{"compound": "ordered W0.75Mo0.25O3", "space_group": "Amm2, no. 38", "method": "GGA-PBE", "energy of formation [eV/atom]": -2.1}
{"compound": "BiAsSeTe2", "space_group": "R3m, no. 160", "method": "PET-OMat-S+D3(BJ) (machine-learned potential)", "energy of formation [eV/atom]": -0.2}
{"compound": "BiBa2NbO6", "space_group": "P4/mmm, no. 123", "method": "GGA-PBE", "energy of formation [eV/atom]": -2.4}
{"compound": "WSiC2", "space_group": "P3m1, no. 156", "system": "P3m1 order with 25% unlike pairs", "method": "rev-vdW-DF2", "remark": "doubtful: it includes the strain energy of another functional's geometry", "energy of formation [eV/atom]": 0.2}
{"compound": "ordered In0.5Al0.5Sb", "space_group": "P-4m2, no. 115", "method": "GGA-PBE", "energy of formation [eV/atom]": -0.1}
{"compound": "titanium orthosilicate", "space_group": "F-43m, no. 216", "method": "GGA-PBE", "energy of formation [eV/atom]": -2.9}
{"compound": "ZnSn2GeO4", "space_group": "Cm, no. 8", "method": "GGA-PBEsol", "remark": "doubtful: it includes the strain energy of another functional's geometry", "energy of formation [eV/atom]": -1.2}
{"compound": "CoNiSi2", "space_group": "Pmm2, no. 25", "method": "GGA-PBE", "energy of formation [eV/atom]": -0.5}
{"compound": "BaAlGaO3H2", "space_group": "P-62c", "method": "GGA-PBEsol", "energy of formation [eV/atom]": -1.8}
{"compound": "Au2InSn", "space_group": "P4/mmm, no. 123", "method": "GGA-PBEsol", "energy of formation [eV/atom]": -0.1}
{"compound": "LuGa3O6", "space_group": "Cm, no. 8", "method": "PW91", "remark": "doubtful: it includes the strain energy of another functional's geometry", "energy of formation [eV/atom]": -2.2}
{"compound": "Hf3SnO8", "space_group": "P-4m2, no. 115", "method": "r²SCAN", "remark": "doubtful: it includes the strain energy of another functional's geometry", "energy of formation [eV/atom]": -3.2}
{"compound": "HfZrCN", "space_group": "R3m, no. 160", "method": "LDA", "energy of formation [eV/atom]": -1.6}
{"compound": "HfCoNiSi2", "space_group": "Cccm, no. 66", "method": "GGA-PBEsol", "energy of formation [eV/atom]": -0.8}
{"compound": "Li2CdSnSi2", "space_group": "R3m, no. 160", "method": "GGA-PBE", "energy of formation [eV/atom]": -0.1}
{"compound": "ordered Sn0.125Ge0.125Si0.75", "space_group": "R3m, no. 160", "method": "PW91", "energy of formation [eV/atom]": 0.1}
{"compound": "Ba2LaNbO6", "space_group": "C2/m, no. 12", "method": "GGA-PBEsol", "energy of formation [eV/atom]": -3.1}
{"compound": "Cu3TaAs2I2", "space_group": "Cmm2, no. 35", "method": "PET-MAD-S 1.6 (machine-learned potential)", "energy of formation [eV/atom]": -0.2}
{"compound": "Y3ScAl2N6", "space_group": "Pmmm", "method": "GGA-PBEsol", "energy of formation [eV/atom]": -1.4}
{"compound": "NbW3Te8", "space_group": "Pm, no. 6", "method": "rev-vdW-DF2", "energy of formation [eV/atom]": -0.2}
{"compound": "CdSnS2", "space_group": "P4mm, no. 99", "method": "TPSS", "remark": "doubtful: it includes the strain energy of another functional's geometry", "energy of formation [eV/atom]": -0.3}
{"compound": "ordered Zr0.5Hf0.5O2", "space_group": "Pmmn, no. 59", "method": "r²SCAN", "energy of formation [eV/atom]": -3.8}
{"compound": "Mg5ZnSSe5", "space_group": "Pm, no. 6", "method": "GGA-PBE", "energy of formation [eV/atom]": -1.2}
{"compound": "barium stannate", "space_group": "Imma, no. 74", "method": "vdW-DF2", "energy of formation [eV/atom]": -2.5}